DFT results

We ran LDA on alpha-titanium and found that its mean density of states in a window of roughly ±0.2 eV centred on E_F is 1.062 states/eV per atom and its average v_F is 2.754 10⁵ m/s.